At the r2SCAN+rVV10 level, trigonal Mo2HfO8 (P-31c) shows an incompressibility of 35 GPa. According to DFT-r2SCAN, Tc3MoSc2 (P63/mmc) has an incompressibility of 192 GPa.